Li$_{2}$TeCl$_{6}$ in P$\bar{3}$1m, sheet, 2L by r2SCAN+D3(BJ)-ATM → E$_{vac}$ − E$_{CBM}$ 4.37 eV
Bi$_{2}$Sb$_{2}$Ga$_{2}$Te$_{9}$ in C2/m, sheet, 2L by r2SCAN+rVV10 → E$_{vac}$ − E$_{CBM}$ 4.73 eV
bismuth aluminum telluride (BiAlTe$_{3}$) in P2$_{1}$/m, (010) face, 16.6 Å thin film by hybrid DFT (HSE06) → E$_{vac}$ − E$_{CBM}$ 4.07 eV
lithium thallium titanium chloride (LiTl$_{2}$TiCl$_{6}$), (10-10) film, thickness: approx. 12 Å, indexing: ordered cell, substitution: Br for outermost Cl by DFT (r2SCAN) → E$_{vac}$ − E$_{CBM}$ 4.08 eV
mercury selenide (HgSe), neutral missing selenium atom in a sheet, periodic cell with 32 atoms by HSE03 (remark: doubtful) → E$_{vac}$ − E$_{CBM}$ 4.06 eV
PH$_{4}$Br in P4/nmm, sheet, 2L by HSE06+D3 → E$_{vac}$ − E$_{CBM}$ 3.03 eV
(10$\bar{1}$0) wurtzite LiBr surface in P6$_{3}$mc, 10.7 Å thin film by r2SCAN+rVV10 → E$_{vac}$ − E$_{CBM}$ 1.76 eV
WMo2S6 in Cm, sheet, 2 layers by rev-vdW-DF2 (remark: doubtful) → E$_{vac}$ − E$_{CBM}$ 4.52 eV
(110) Ag$_{2}$BiSbSe$_{4}$ surface in Imma, 5.7 Å thin film by hybrid DFT (HSE06) → E$_{vac}$ − E$_{CBM}$ 3.32 eV
NaLiTe in P4/nmm, (100) surface, 11.2 Å film by rMS-RPBEl → E$_{vac}$ − E$_{CBM}$ 2.17 eV
sodium magnesium aluminum selenide (NaMg$_{2}$AlSe$_{4}$) in I$\bar{4}$2m, (100) face, 12.6 Å thin film by hybrid DFT (HSE06) → E$_{vac}$ − E$_{CBM}$ 3.75 eV
(0001) hexagonal LaBr$_{3}$ surface in P6$_{3}$/m, 6.7 Å thin film by hybrid DFT (HSE06) → E$_{vac}$ − E$_{CBM}$ 2.91 eV
MgY2HfO6 in P21/c, (010) surface, 8.5 Å film by HISS → E$_{vac}$ − E$_{CBM}$ 2.11 eV
barium titanium sulfide (BaTiS$_{4}$) in C2/c, (001) face, 5.6 Å thin film by DFT (r2SCAN) → E$_{vac}$ − E$_{CBM}$ 3.54 eV
thallium lead bromide (TlPbBr$_{3}$) in Cmcm, (110) face, 12.4 Å thin film by HISS+SOC → E$_{vac}$ − E$_{CBM}$ 3.79 eV
(100) GeSi$_{3}$ surface in Pmmn, H-terminated 5.8 Å slab by DFT (r2SCAN) → E$_{vac}$ − E$_{CBM}$ 3.19 eV
(010) Zn$_{3}$SeTe$_{2}$ surface in Cc, 6.3 Å thin film by GAM → E$_{vac}$ − E$_{CBM}$ 3.47 eV
barium magnesium fluoride (Ba$_{2}$MgF$_{6}$), (100) film, ~8 Å thick, indexed on the ordered crystal's axes by hybrid DFT (HSE06) → E$_{vac}$ − E$_{CBM}$ 1.08 eV
calcium platinum arsenide (CaPtAs) in Pmc2$_{1}$, (110) face, 3.9 Å thin film by r2SCAN+rVV10+SOC → E$_{vac}$ − E$_{CBM}$ 2.28 eV
(110) Sr$_{4}$O$_{3}$F$_{2}$ surface in C2/m, 10.2 Å thin film by hybrid DFT (HSE06) → E$_{vac}$ − E$_{CBM}$ 1.37 eV
cadmium mercury sulfide (CdHgS$_{2}$) in R3m, (11$\bar{2}$0) face, 8.3 Å thin film by DFT (PBEsol) → E$_{vac}$ − E$_{CBM}$ 4.64 eV
calcium oxide (CaO$_{2}$) in C2/c, (010) face, 8.9 Å thin film by DFT (LDA) → E$_{vac}$ − E$_{CBM}$ 1.68 eV
lithium lanthanum silver phosphide (LiLaAg$_{2}$P$_{2}$), (10-10) film, thickness: approx. 15 Å, indexing: ordered cell, substitution: Au for outermost Ag by mBEEF → E$_{vac}$ − E$_{CBM}$ 3.25 eV
tin platinum oxide (SnPtO$_{4}$) in Cmmm, (100) face, 16.3 Å thin film by HSEsol → E$_{vac}$ − E$_{CBM}$ 7.04 eV